{"compound": "gas-phase reaction Ti(NMe2)3(StBu) → Ti(NMe2)3 + StBu", "method": "r2SCAN-D4//PBE0-D3(BJ)", "remark": "not checked against measurements", "bond dissociation enthalpy at 298 K [kJ/mol]": 340.9}
{"compound": "gas-phase reaction LaCp2(vinyl) → LaCp2 + vinyl", "method": "CCSD(T)//PBE0-D3(BJ)", "remark": "not checked against measurements; a large T1 diagnostic", "bond dissociation enthalpy at 298 K [kJ/mol]": 334.0}
{"compound": "gas-phase reaction AlI → Al + I", "method": "r2SCAN-D4//PBE0-D3(BJ)", "remark": "not checked against measurements", "bond dissociation enthalpy at 298 K [kJ/mol]": 352.1}
{"compound": "gas-phase reaction WF5 → WF4 + F", "method": "r2SCAN-D4//PBE0-D3(BJ)", "bond dissociation enthalpy at 298 K [kJ/mol]": 470.1}
{"compound": "gas-phase reaction GaF3(C2H4) → GaF3 + C2H4", "method": "ωB97M-V//PBE0-D3(BJ)", "remark": "this method missed its lab check", "bond dissociation enthalpy at 298 K [kJ/mol]": 67.9, "Gibbs energy of reaction at 298 K and 1 bar [kJ/mol]": 31, "Gibbs energy of reaction at 500 K and 1 bar [kJ/mol]": 5, "Gibbs energy of reaction at 700 K and 1 bar [kJ/mol]": -21}
{"compound": "the gas-phase reaction AlMe2(SH) → AlMe2 + SH", "method": "CCSD(T)//PBE0-D3(BJ)", "remark": "not checked against measurements", "bond dissociation enthalpy at 298 K [kJ/mol]": 408.7}
{"compound": "gas-phase reaction Mg(OtBu)2 → Mg(OtBu) + OtBu", "method": "ωB97M-V//PBE0-D3(BJ)", "remark": "not checked against measurements", "bond dissociation enthalpy at 298 K [kJ/mol]": 401.9, "Gibbs energy of reaction at 298 K and 1 bar [kJ/mol]": 353, "Gibbs energy of reaction at 500 K and 1 bar [kJ/mol]": 316, "Gibbs energy of reaction at 700 K and 1 bar [kJ/mol]": 280}
{"compound": "the gas-phase reaction AlH3(OMe2) → AlH3 + Me2O", "method": "ωB97M(2)//PBE0-D3(BJ)", "remark": "this method missed its lab check", "bond dissociation enthalpy at 298 K [kJ/mol]": 97.1}